Calculated properties

With r2SCAN meta-GGA, we obtain for an In atom (bonded to 5 O; 3.53 Å from the defect) at an O vacancy holding one H (charge +1; as H on metal; the missing O was bonded to 1 In, 1 Ga and 1 Zn; nearest metals Zn at 1.8 Å, In at 2.0 Å, Ga at 2.8 Å, Zn at 3.0 Å and Zn at 3.3 Å) in low-density amorphous structure of InGaZnO4 at 5.24 grams per cubic centimetre (remark: not checked against measurements; a learned potential made the glass; the structure isn't a minimum in HSE06; without the cell's charged background, about 0.2 eV higher per unit of positive charge; with the core hole its sign may differ) an initial-state ΔBE(In 1s) vs. the In mean in the defect-free film of -0.07 eV and a change in the atom's initial-state In 1s binding energy on introducing the defect of -0.04 eV. Calculations on a Si atom (bonded to 2 N and 2 C) of intact adsorbed SiMe2(NMe2)2 on clean Ru(0001) (adsorbate coverage of 0.99 per nm²) with r2SCAN ΔSCF on r2SCAN+rVV10 geometries (remark: its lab check passed, but had no case like this; the hole is probably overscreened in this small cell) yield a Si 2p3/2 core-level binding energy relative to EF (calibrated against one experimental peak) of 101.96 eV. With r2SCAN meta-GGA, we obtain for P_{Si}-v_{O} in quartz (silica) (P3_221) (net spin moment: 0 μB for charge +1, 1 μB for charge 0, metastable defect configuration for charge 0) a mass-weighted displacement ΔQ between charge states +1 and 0 of 5.94 amu^½ Å and a largest shift in atomic position between the relaxed +1 and 0 charge states of 0.61 angstrom. With ωB97M(2)//PBE0-D3(BJ), we obtain for the gas-phase reaction TiBr4 + H2 → TiHBr3 + HBr (remark: not checked against measurements) a reaction enthalpy ΔHr at T = 298 K of 179.6 kJ/mol.